- hexagonal lanthanum(III) oxide (No. 164), oxygen divacancy (v_O–v_O), defect charge +1, electron spin 1/2, sites O (CN 6, ⟨O–La⟩ = 2.73 Å) and O (CN 4, ⟨O–La⟩ = 2.39 Å), point symmetry close to Cs: DD-PBE0 on HSE06 geometries total lanthanum spin population 0.74 electrons, total oxygen spin population 0.26 electrons